Computed values

Calculations on SnO$_2$ (P42/mnm) doped on the Sn site at an atomic ratio W/(W + Sn) = 3.12% (8.6×10²⁰ cm⁻³) (periodic array of neutral dopants, at the undoped r2SCAN lattice, no spin-orbit coupling) with LAK on r²SCAN geometries (remark: not checked against measurements) yield a mean energy of the third-lowest majority-spin W d level in the conduction band (above the valence band edge) of 3.55 eV, a bottom of the third-lowest majority-spin W d level in the conduction band (above the valence band edge) of 3.55 eV, a top of the third-lowest majority-spin W d level in the conduction band (above the valence band edge) of 3.57 eV, a filling of the third-lowest majority-spin W d level in the conduction band of 0.0 % and a share on W of the third-lowest majority-spin W d level in the conduction band of 75 %.
Calculations on the reaction O-H* + HfCp(OMe)3 → O-Hf(C5H5)(OMe)2* + MeOH (HfCp(OMe)3 = (cyclopentadienyl)trimethoxohafnium) at a full inhibitor layer of bis(dimethylamino)dimethylsilane (bound by SiMe2(NMe2)2 + H* → SiC4H12N* + C2H7N; 1.7 per nm²) on amorphous HfO$_2$ film surface with an areal OH density of 6.7/nm² (1.19 nm² cell) with optB88-vdW//r²SCAN+rVV10 (remark: not checked against measurements; includes a rearrangement of the surface; one patch of a glass that a learned potential made) yield a ΔE, separated reactants → adsorbed products of -1.04 eV and an overall reaction energy, separated reactants to separated products of -0.34 eV.
Calculations on an In atom (bonded to 6 O; 3.28 Å from the defect) at interstitial H (charge -1; as H on metal; nearest metals Zn at 1.7 Å, In at 1.9 Å, Zn at 2.5 Å, Zn at 3.2 Å and In at 3.3 Å) in amorphous In-Zn oxide (In:Zn = 1:1) with r²SCAN (remark: such values missed their lab check, which had only other elements; a learned potential made the glass; usually not the lowest form at this charge) yield a ¹¹⁵In NMR quadrupolar coupling parameter C_Q of 148 MHz and a η$_Q$ of 0.73.
Calculations on a metal-ferroelectric-metal stack of (001)-oriented P4mm PbTiO$_3$ and Rh(001) electrodes at zero bias (17 cation planes thick, ending in TiO2, fcc Rh strained to fit the film, abrupt single-domain model) with r²SCAN+rVV10 (remark: not checked against measurements) yield a minimum in-plane principal strain applied to the electrode to match the film (positive for tension) of 2.2 % and a max. principal electrode strain for lattice matching to the film (tensile > 0) of 2.2 %.
Calculations on P-substituted Si$_3$Ge (P-4m2 host, 6.25% P occupancy of the Ge sites, 7.5×10²⁰ dopants per cm³) (ordered alloy, periodic array of neutral dopants, at the undoped r2SCAN lattice, no spin-orbit coupling) with r²SCAN (remark: not checked against measurements) yield an energy of the conduction valley at 0.33 of the way from Γ to Z relative to the band edge (undoped host) of 0.189 eV and a change on doping in the energy of the conduction valley at 0.33 of the way from Γ to Z relative to the band edge of 0.007 eV.
Calculations on BaAu5 (P6/mmm) (r2SCAN structure) with PBEsol + Boltzmann transport with a constant mean free path (remark: the same calculation in r2SCAN missed its lab check; so anisotropic that a polycrystal's value can lie far from the mean) yield a single-band carrier concentration at 295 K from the absolute value of the mean R$_H$ of 4.97 ×10²² cm⁻³ and a μ$_H$/λ at 295 K (mean free path λ in nm) of 0.954 cm2/V·s.
Calculations on an In atom (bonded to 6 O at 2.13 to 2.36 Å) in non-crystalline In–Ga–Zn oxide with [In]:[Ga]:[Zn] = 5:1:6 (defect-free, quenched sample 4) with LAK on r²SCAN geometries (remark: such values missed their lab check, which had only other elements; a learned potential made the glass) yield a ¹¹⁵In NMR quadrupolar coupling parameter C_Q of 214 MHz.
With optB88-vdW//rev-vdW-DF2, we obtain for the elementary step CoH(PF$_3$)$_4$* + * → CoH(PF$_3$)$_3$* + PF$_3$* on Si-terminated CoSi$_2$(111) (remark: this method puts whole depositions too far uphill) a ΔE$_{rxn}$ (species adsorbed separately) of -1.24 eV.